r²SCAN+rVV10 gives the ligand transfer F* + TiCl4 → Cl* + TiFCl3, which hands Cl to a top Zn atom (originally bonded to 4 F and 1 O) on fluorinated ZnO(10-10) in the wurtzite structure, 11.9×10¹⁴ F/cm² (surface unit cell of 1.34 nm²) (remark: the surface is metastable, as it has a lower form) a length of the new Cl-Zn bond in the product of 2.26 Å.